DFT (r2SCAN) gives C/Rh(100) (fcc) with one C adatom per cell (lateral cell area of 116 Å²) an average Rh–C bond length between deposited atoms and the substrate of 2.01 Å.